Within r²SCAN, the Mn-C pair (Mn on Ir's site and interstitial C) in Ir in Fm-3m (108-site supercell, 4.32 Å apart, sharing 1 host neighbour, C beside 6 Ir) (remark: the functionals find different magnetic states) is found to have a magnetic moment on the Mn atom of 3.54 μB and a magnetic moment on the C atom of 0.00 μB.
Manganese diffusing by the vacancy mechanism in TiB2 in P6/mmm (on the Ti sublattice, in a pair with one Ti vacancy) was studied in optB86b-vdW on r²SCAN geometries, where its transition-state manganese magnetic moment equals 1.73 μB.